Within r2SCAN+rVV10, BaTe (P63/mmc) is found to have a nearest neighbours (Ba–Te) of 3.51 Å.
Within r²SCAN, hexagonal Mg2CoGa (P63/mmc) is found to have a mean spins with what they induce (Co) of 0.97 μB.
hexagonal TiTa2AlC2 (P63/mmc) was studied in r²SCAN, where its electrons per atom (filled shells, C 2p) equals 3.3 and its band centre from the Fermi level (filled shells, C 2p) equals -4.36 eV.
Within r²SCAN, tetragonal ordered Mg0.75Zn0.25Ag (I4/mmm) is found to have an interband ε2 (3 eV) of 6.4 and an interband ε2 (5 eV) of 2.3.
Within r²SCAN, tetragonal Fe2ZnAl3 (P4/mmm) is found to have an electrons per atom (filled shells, Fe 3d) of 7.1, a band centre from the Fermi level (filled shells, Fe 3d) of -1.65 eV, an electrons per atom (filled shells, Zn 3d) of 9.9, a band centre from the Fermi level (filled shells, Zn 3d) of -8.13 eV, an electrons per atom (filled shells, Al 3p) of 2.5 and a band centre from the Fermi level (filled shells, Al 3p) of -4.17 eV.
hexagonal Sc6CrSb2 (P-62m) was studied in r²SCAN, where its states at the Fermi level equals 0.28 per eV per atom.
monoclinic WNi2RhPt (P21/m) was studied in r²SCAN, where its absorption of a small sphere in water (400 to 700 nm) equals 8.0 μm²/μm³ and its absorption of a small sphere in water (700 to 1350 nm) equals 2.9 μm²/μm³.
Within r²SCAN, tetragonal Zr8Pd3In (P4/mmm) is found to have a bulk modulus of 120 GPa.
rhombohedral Sc4RhCu2In (R-3m) was studied in r²SCAN, where its interband ε2 (0.5 eV) equals 58, its interband ε2 (0.75 eV) equals 48, its interband ε2 (1 eV) equals 26, its interband ε2 (1.25 eV) equals 17, its interband ε2 (1.5 eV) equals 13 and its interband ε2 (2 eV) equals 11.
orthorhombic FeRu6Ga5 (Cmmm) was studied in r²SCAN (remark: metallic, and in good metals electrons carry most of the heat), where its bulk over shear modulus equals 2.09, its longitudinal sound speed equals 5.97 km/s, its transverse sound speed equals 3.22 km/s, its mean sound speed equals 3.60 km/s, its Debye temperature equals 451 K and its minimum lattice thermal conductivity equals 1.2 W/(m K).
Within r²SCAN, monoclinic V2Mo8Al (C2/m) is found to have a resistivity times mean free path along worst axis of 17.0 ×10⁻¹⁶ Ω m².
Within r²SCAN, hexagonal LaMnGe3 (P63/mmc) is found to have a magnetic moment of 0.62 μB per atom.